Cs2SiAs2 in Ibam | r2SCAN+rVV10 | effective mass of electrons along the crystallographic c axis 0.59 m_e | electron effective mass along a 1.1 m_e | effective electron mass in the b direction 1.1 m_e
K2Na3P3O10 in C2/c | r2SCAN | electron effective mass along a direction 7° from the reciprocal axis c* 0.56 m_e | electron effective mass perpendicular to that direction 0.58 m_e